- YAu intermetallic, (100)-cut slab, ca. 11 Å thick, outermost gold exchanged for palladium: HSE D(E) averaged from about 0.2 eV below to about 0.2 eV above EF 0.567 states/eV per atom
- CdHgZn6Te8 (cadmium mercury zinc telluride) in Cm, monoclinic: GGA-PBEsol calculated widest DOS gap near the Fermi level EF 0.633 eV, calculated gap between the highest occupied and lowest unoccupied levels 0.633 eV
- LaYGa2 intermetallic in P4/mmm, tetragonal, Y_{Ga}^0 center, 32 atoms per supercell: HSE D(E) averaged from about 0.4 eV below to about 0.4 eV above EF 0.535 states/eV per atom
- In4GaAs5 (indium gallium arsenide) in I-4, tetragonal: PET-MAD-S 1.6 (machine-learned potential) elastic stiffness constant C44 38.19 GPa, Poisson's ratio (Voigt–Reuss–Hill average) 0.287, Vickers hardness (empirical model) 4.222 GPa, vL (polycrystal) 4.121 km s⁻¹, polycrystalline shear wave velocity 2.252 km s⁻¹, Debye temperature from elastic constants 248.6 K
- Ti2PtNiAl2 intermetallic in P-6m2, hexagonal: MACE-MPA-0 (machine-learned potential) elastic stiffness constant C44 35.15 GPa, Poisson's ratio (Voigt–Reuss–Hill average) 0.335, vL (polycrystal) 5.262 km s⁻¹, polycrystalline shear wave velocity 2.621 km s⁻¹, Debye temperature from elastic constants 357.7 K
- Sc4In2AlN7 (scandium indium aluminum nitride) in Imm2, orthorhombic, V_{N}^0 center (site 2 of 7), 28-atom simulation cell, with respect to the elemental phases: MACE-MPA-0 (machine-learned potential) formation energy E_f 2.47 eV
- Ga5Al3N4P4 in Pm, neutral N vacancy (site 2 of 4), 32-atom cell, from the pure elements: MACE-MPA-0 (machine-learned potential) formation energy E_f 2.15 eV
- PdNi7 in R-3m, (11-20) surface, 5.0 Å film: MEAM (force field) surface energy 1.92 J/m2
- RhCu4Al5 intermetallic in P4/m, tetragonal, (1 1 0) face, thickness t = 4.6 Å: HISS calculated electronic band gap 0.00 eV
- NiCu7Zn4 intermetallic in P-1, triclinic, Pt_{Cu} center (next to 7 Cu, 2 Ni and 3 Zn), substitution level 1/14: SevenNet-0 (machine-learned potential) ΔE_sub -0.60 eV
- BaZrN2 (barium zirconium nitride), (100)-cut slab, ca. 10 Å thick, outermost barium exchanged for lead: vdW-DF3-opt2 VBM depth below vacuum 4.24 eV
- SrPd2Al intermetallic in P6_3/mmc, hexagonal, (10-10) face, thickness t = 3.8 Å: GGA-PBEsol D(E) averaged from about 0.2 eV below to about 0.2 eV above EF 0.560 states/eV per atom
- Au2CuSn3 intermetallic in C2/m, monoclinic: r²SCAN calculated electronic band gap 0.00 eV
- KInO2 (potassium indium oxide) in P6_3/mmc, hexagonal: r2SCAN+D4 volume per atom 14.4 Å^3/atom
- SbGaTe3 in P-1, neutral Te vacancy (site 1 of 3), 30-atom cell, from the pure elements: r2SCAN+D3(BJ) formation energy E_f 1.55 eV
- Pd3Ag2Sn intermetallic in P2/m, monoclinic, Zn_{Pd} center (next to 6 Ag, 4 Pd and 2 Sn), substitution level 1/12: GGA-PBEsol ΔE_sub 0.36 eV
- Cu6Zn3Sn3S8Se4 in Cm, monoclinic, P_{Se} center (site 4 of 4), 25% P-doped: SG4 calculated gap between the highest occupied and lowest unoccupied levels 0.000 eV
- Sb2Te5, V_{Te}^0 center (3-fold site) in a sheet, 35 atoms per supercell: HISS (remark: doubtful) VBM depth below vacuum 5.06 eV
- LuBiO4 (lutetium bismuth oxide) in C2/c, monoclinic, (0 1 0) face, thickness t = 16.4 Å: HSEsol+SOC calculated Eg^dir 2.418 eV
- 4H hexagonal Ag (11-20), thickness t = 5.7 Å: DFT-LDA (remark: doubtful: it includes the strain energy of another functional's geometry) surface energy 1.33 J/m2 [experiment: Ag (Fm-3m): mean surface energy = 1.12 J/m² (at the melting point)]
- HfZr2TiN4 (hafnium zirconium titanium nitride) in C2/m, monoclinic, (0 1 0) face, thickness t = 7.9 Å: r2SCAN+D3(BJ) D(E) averaged from about 0.2 eV below to about 0.2 eV above EF 0.449 states/eV per atom
- RbHgSbSe3 (0 0 1) in P2_1/c, monoclinic, thickness t = 8.4 Å: r²SCAN EA 2.81 eV
- CaMgSn6 intermetallic in P4/mmm, tetragonal, Y_{Ca} center, substitution level 1/4: GGA-PBEsol D(E) averaged from about 0.4 eV below to about 0.4 eV above EF 0.473 states/eV per atom
- BaAuNiF6 (barium gold nickel fluoride) in C2, monoclinic: B3LYP calculated electronic band gap 3.07 eV